crystal & case & theory & remark & result \\
\hline
Bi adatom on free-standing 1H-TaS2 monolayer with a Ta monovacancy & adsorption configuration, supercell of 47 atoms excluding the adatom & rev-vdW-DF2 & - & work function on the adatom side of the sheet 5.47 eV \\
interstitial H near the interface of amorphous HfO2 on amorphous InGaZn4O7 & 6.4 Å into the amorphous InGaZn4O7 from interface 2, bonded to 1 O at charge +1, bonded to 1 Ga at charge -1, Fermi level at the VBM of amorphous InGaZn4O7, against H2 molecules & HSE06 & one site in one model; not checked against measurements & formation energy, charge state +1 -2.89 eV; formation energy, charge state 0 2.63 eV; formation energy, charge state -1 4.25 eV \\
amorphous SrTiO3 & reaction Sr-O + H2O → Sr-OH + H-O of one molecule with one Sr-O bond, at one 2.76 Å bond picked for a low transition state, with the attacked Sr bonded to 7 O, and the leaving O to 2 Ti and 2 Sr at angles of 93°, 95° and 135° to the bond & PBE0-D3(BJ) on r2SCAN+rVV10 geometries & a learned potential made the glass; the attacked bond doesn't fully break & computed electronic gap of the cell at k = 0 in the transition state (TS) 5.45 eV; computed supercell band gap at Γ in the product state 5.42 eV \\
gas-phase dissociation RuCp2 → RuCp + Cp & - & PBE0-D3(BJ)//ωB97X-D3(BJ) & not checked against measurements & bond strength (BDE, 0 K) 5.85 eV \\